[Stillinger-Weber (force field)] ordered Hg₀.₂₅Zn₀.₇₅S₀.₈₇₅Se₀.₁₂₅ (space group P3m1, no. 156), biaxial ε∥ = +1%, (112̄0) plane: energy relative to the unstrained cell = 1.573 meV/atom, mean in-plane stress, positive in tension = 1.139 GPa
[GGA-PBEsol] ordered W₀.₇₅Mo₀.₂₅O₃ (space group Pmm2, no. 25), ε_[001] = -1.5%, uniaxial: energy relative to the unstrained cell = 2.149 meV/atom, uniaxial stress, positive in tension = -3.179 GPa
[GGA-PBE] La₄TeS₃O₄ (space group Cm, no. 8), biaxial ε∥ = +0.5%, (100) plane: energy relative to the unstrained cell = 0.344 meV/atom, mean in-plane stress, positive in tension = 0.636 GPa
[MACE-MPA-0 (machine-learned potential)] ScGa2AlO6 (space group R3), +3% biaxial strain in the (0001) plane: energy relative to the unstrained cell = 22.48 meV/atom, mean in-plane stress, positive in tension = 11.49 GPa
[Tersoff (force field)] hexagonal-diamond Ge (space group P6₃/mmc, no. 194), sheared by +4.5% between the [11̄00] and [0001] axes: energy relative to the unstrained cell = 7.596 meV/atom, shear stress = 2.367 GPa
[MACE-MPA-0 (machine-learned potential)] FePtPdNi (space group Pmmm, no. 47), biaxial ε∥ = +2%, (001) plane: energy relative to the unstrained cell = 7.300 meV/atom, mean in-plane stress, positive in tension = 4.082 GPa
[PET-MAD-S 1.6 (machine-learned potential)] Ga₅AlAs₆ (space group R3, no. 146), biaxial ε∥ = +1.2%, (0001) plane: energy relative to the unstrained cell = 3.047 meV/atom, mean in-plane stress, positive in tension = 1.769 GPa
[r²SCAN] ordered Si₀.₅Ge₀.₅ (space group Ama2, no. 40), ε_[100] = -1.6%, uniaxial: energy relative to the unstrained cell = 2.859 meV/atom, uniaxial stress, positive in tension = -2.613 GPa